Computed values

| Formula | Case | Theory | Minimum F bond length at the lowest-energy domain-wall site [Å] | q_Bader(F) at the most stable domain-wall site [e] | Shortest bond distance around F in the more stable domain [Å] | Bader atomic charge of F in the domain where it is most stable [e] |
|---|---|---|---|---|---|---|
| F_O at the 180° (21-30) domain wall in wurtzite ZnO | kinked IDB*, kink spacing 2½ cells, migrating by kink motion, charge state +1, one defect per 89 Å² of wall | r2SCAN+rVV10 | 2.09 | -0.81 | 2.15 | -0.80 |